{"formula": "underdense amorphous InGaZnO4 of density 4.75 g/cm³", "case": "Ga atom (bonded to 4 O; 3.43 Å from the defect) at interstitial H (charge -1; as a hydroxyl; nearest metals Ga at 2.5 Å, Zn at 2.7 Å, In at 2.8 Å, In at 3.1 Å and In at 3.1 Å)", "xc": "r2SCAN", "remark": "such values missed their lab check; a learned potential made the glass; metals trap two of the electrons, and in HSE06 such forms are almost never as stable as charge +1; includes a lasting rearrangement of the glass", "⁷¹Ga QCC (C_Q) [MHz]": -23.1, "electric field gradient asymmetry parameter": 0.70}